- PdAu₂In₄ (R3̄m): PET-OMat-S (machine-learned potential) isotropic shear modulus μ (Hill approximation) 13.72 GPa, VRH Young's modulus 38.33 GPa, C11 73.27 GPa, C12 63.10 GPa, C13 44.06 GPa, C33 108.1 GPa
- Tl₂FBr (R3̄m): SevenNet-l3i5 (machine-learned potential) isotropic shear modulus μ (Hill approximation) 6.18 GPa, VRH Young's modulus 16.79 GPa, C11 24.72 GPa, C12 16.50 GPa, C13 16.36 GPa, C33 30.75 GPa
- KNa2CdH5 (Immm): r²SCAN+D4 V/N 14 Å³/atom
- Mn₂InGa (P4/mmm): DFT-PBEsol enthalpy of formation 0.1 eV/atom